Computed values

* Mo₆PbS₈ Chevrel phase, -1.2% biaxial strain in the (0001) plane: DFT-PBEsol (remark: doubtful) density of states within about 0.4 eV of the Fermi energy 0.456 states/eV per atom
* Ge1 Si7 Ta1 W3 [No. 44]: DFT-PBEsol density of states within about 0.4 eV of the Fermi energy 0.241 states/eV per atom
* Ge1 Ni1 Pd1 [No. 31]: optB88-vdW density of states within about 0.4 eV of the Fermi energy 0.413 states/eV per atom
* Ba3 Mn2 N6 Sr3 [No. 174], +3% biaxial strain in the (0001) plane: revPBE density of states within about 0.4 eV of the Fermi energy 0.426 states/eV per atom, spin polarisation near the Fermi level 62.54 %, largest local spin magnetic moment μ_spin 1.189 Bohr magnetons
* Ge7 Ni7 Pt1 Si1 [No. 8], +1.6% biaxial strain in the (001) plane, other dimensions held: DFT-PBE density of states within about 0.4 eV of the Fermi energy 0.329 states/eV per atom
* Cu2 Ru4 Ta3 Ti3 [No. 164], +1.2% biaxial strain in the (0001) plane: r2SCAN+rVV10 (remark: doubtful: the average over energy may be far from the value at the Fermi level itself, and can even change the other way) density of states within about 0.4 eV of the Fermi energy 0.524 states/eV per atom
* Hf1 O8 Ti1 W2 [No. 35], -1.5% biaxial strain in the (001) plane: DFT-PBE density of states within about 0.4 eV of the Fermi energy 0.490 states/eV per atom, E_strain 5.504 meV/atom, direction-averaged in-plane stress σip (positive for tension) -4.696 GPa
* Co1 Ni1 Si4 [No. 12], +3% uniaxial strain along [001]: DFT-PBE density of states within about 0.4 eV of the Fermi energy 0.203 states/eV per atom, E_strain 6.543 meV/atom, longitudinal stress in uniaxial tension (+) or compression (−) 5.454 GPa
* MgFeO2 [Pmmm], +1% biaxial strain in the (001) plane: DFT (LDA) (remark: doubtful) density of states within about 0.4 eV of the Fermi energy 0.701 states/eV per atom
* ZrVO4 [Pmc21], no spin: DFT-PBE density of states within about 0.4 eV of the Fermi energy 0.401 states/eV per atom
* As1 Au1 Br1 Sb1 [No. 156], at 2 GPa: r2SCAN+rVV10 density of states within about 0.4 eV of the Fermi energy 0.414 states/eV per atom
* Mo1 Si4 W1 [No. 141]: WC density of states within about 0.4 eV of the Fermi energy 0.122 states/eV per atom